Be$_{4}$CaSrSi$_{4}$ (P4/mmm, No. 123); r²SCAN; net spin moment 0.00 μB per atom
PtZnTeO$_{6}$ (P321, No. 150); r²SCAN; volume 11.1 Å³ per atom
AlAgSr (P2$_{1}$3, No. 198); r²SCAN; calculated density 4.49 g/cm3; cohesive energy per atom 3.00 eV atom⁻¹; Fermi-level density of states 0.33 per eV per atom
NaMg4V3O12 (I-42d); r²SCAN; calculated density 3.41 g/cm3; signed distance to the hull of all other phases (positive above) -24 meV atom⁻¹; cohesive energy per atom 5.60 eV atom⁻¹
Au$_{3}$K$_{3}$As$_{2}$ (R$\bar{3}$m, No. 166); r2SCAN+rVV10; inverse effective dielectric constant (1/ε$_{∞}$ − 1/ε_0) for carrier cooling 0.0454
Ir$_{4}$Y$_{4}$B$_{7}$ (P1, No. 1); r²SCAN; v$_{F}$ (rms) 2.56 10⁵ m/s
filled skutterudite Fe$_{4}$LaP$_{12}$; PBEsol, quasi-harmonic to first order; α$_{L}$ (directional mean, 300 K, PBEsol) 7.0 ppm/°C; average linear thermal expansion coefficient from 300 to 1000 K calculated with PBEsol 8.2 ppm/°C; mode-averaged Grüneisen parameter at 300 K calculated with the PBEsol functional 1.39; PBEsol thermal pressure coefficient at 300 K 3.54 MPa/K
AlNa$_{3}$F$_{6}$ (R3, No. 146); r²SCAN; formation energy from the elements -3.39 eV atom⁻¹ [lab value: AlNa3F6 (cryolite, monoclinic, P21/c): formation enthalpy = -3297 kJ/mol (298 K)]
orthorhombic MgGeN$_{2}$ (Pna2$_{1}$, No. 33); r²SCAN; electron band mass 0.27 m0
LiScHf$_{2}$N$_{4}$ (I$\bar{4}$m2); PBEsol, at 300 K with vibrations; vibrationally corrected PBEsol equilibrium volume at 300 K 11.13 Å³ per atom
Al$_{3}$Co$_{2}$Na$_{5}$O$_{10}$ (C2/m, No. 12); r2SCAN+rVV10; total (electronic + ionic) dielectric constant 7.8
Be$_{2}$B$_{3}$P$_{7}$O$_{24}$ (P2/c, No. 13); r2SCAN+rVV10; volume 10.1 Å³ per atom